First-principles data

PET-OMat-S (machine-learned potential) gives tetragonal LaAuGa6 (P4/mmm, No. 123) (ε_biax = -2% in the (100) plane) (remark: without LO-TO splitting) a highest zone-center phonon of 249 cm⁻¹.